First-principles data

bare (111)-oriented nickel surface, ordered monolayer of the thiol C18H38S (R-SH → RS* + ½ H2, R = octadecyl); BEEF-vdW on rev-vdW-DF2 geometries (remark: not checked against measurements; a small difference, which magnifies errors); reaction energy ΔEr per molecule inserted into the monolayer (from 3.85 to 4.81 molecules/nm², negative if downhill) -1.9 eV; reaction energy ΔEr per molecule inserted into the monolayer (from 4.81 to 5.50 molecules/nm², negative if downhill) -2.6 eV